DFT results

crystal	symmetry	system	method	remark	lowest zone-center optical phonon frequency (negative if imaginary) [1/cm]
C6H14O5	C2, #5	at 4.5 GPa	rVV10	-	69.21
KHfS2	R-3m	-	PET-OMAD-S (machine-learned potential)	-	113.5
Hg3MgS4	Amm2	-	GGA-PBEsol	-	17.73
RuWTi2N4	P-6m2, #187	-	GGA-PBEsol	-	-47.41
C6H9FO4	P212121, #19	at 2 GPa	rVV10	doubtful: the cell isn't fully relaxed	49.54
Cu4CoTa	F-43m, #216	-	MACE-MPA-0 (machine-learned potential)	-	76.35
LuCu5	F-43m	-	PET-MAD-S 1.6 (machine-learned potential)	-	101.7
Zn3Be3Se4Te2	P3m1, #156	-	PET-OMAD-S (machine-learned potential)	-	32.63
ordered Ga0.625Al0.375Sb0.625As0.375	Pm, #6	-	PET-OMat-S (machine-learned potential)	-	34.62
Ba6Zn2CdIn3	Immm	-	PET-OMat-S (machine-learned potential)	-	23.33
C12H4Br4O2	P21/c	at 2 GPa	PET-OMAD-S+D3(BJ) (machine-learned potential)	-	43.26
ZrFeGa5	P4/mmm	-	PET-OMat-S (machine-learned potential)	-	92.22
Ni5FeV2	Cmmm, #65	-	MACE-MPA-0 (machine-learned potential)	-	104.6
Ni2PdIn2	P3m1	-	HSE	-	64.29
AlZnCu4	C2/m, #12	-	PET-OMAD-S (machine-learned potential)	-	127.0
ordered In0.5Al0.5P0.5As0.5	Pmn21, #31	-	GGA-PBEsol	-	61.45